1. Zn3Al in C2/m, +2% biaxial strain in the (010) plane: HISS (remark: doubtful: the k-mesh, or the interpolation on it, may be too coarse) volume 15 Å^3/atom
2. MgSe in P42/mnm, at 1.5 GPa: DFT (r2SCAN) (remark: without LO-TO splitting) top zone-centre optical mode 327 1/cm
3. tetragonal CoIr₄ in No. 87: MACE-MPA-0 (machine-learned potential) volume 14 Å^3/atom
4. monoclinic SnZnCu₂SeS₃ in No. 8: hybrid DFT (HSE06) volume 21 Å^3/atom
5. Mg2Sc2Pd in I4/mmm: HISS electronic density of states near the Fermi level (within about 0.2 eV) 0.364 states/eV per atom
6. tetragonal Sn₂Pb₃SeTe₄ in No. 107, at 3 GPa: DFT (PBEsol) volume 30 Å^3/atom
7. tetragonal AuPt₅ in No. 123: hybrid DFT (HSE06) formation enthalpy 0.0 eV per atom
8. triclinic YLaO₄ in No. 1, +4.5% biaxial strain in the (010) plane: DFT (r2SCAN) min. optical phonon freq. at Γ (imag. as negative) 105.0 1/cm, relative permittivity ε_r (electronic contribution, averaged over directions) 3.909, polarization-averaged long-wavelength refractive index 1.977
9. monoclinic Sn₂ZrS₅Se in No. 8: SCAN+rVV10 calculated lowest direct band-gap energy E_dir 1.015 eV
10. trigonal SnVS₂Se₂ in No. 164, -1% biaxial strain in the (0001) plane: rVV10 unit cell dimension a 3.583 Å, lattice constant c 11.98 Å, ρ 4.883 g/cm^3, mean distance to the closest neighbouring atom 2.569 Å, shortest bond length from S to its first coordination sphere 2.582 Å, longest center-to-vertex distance in the S coordination polyhedron 2.582 Å
11. CdI2-type palladium ditelluride, -2.25% uniaxial strain along [0001]: DFT (PBEsol) calculated VBM–CBM gap 0.0 eV; vs experiment: unstrained PdTe2 (C6, P-3m1): band gap 0 eV (a metal, no gap)
12. monoclinic ordered TiSi₀.₂₅Ge₀.₇₅ in No. 8: DFT (r2SCAN) volume 16 Å^3/atom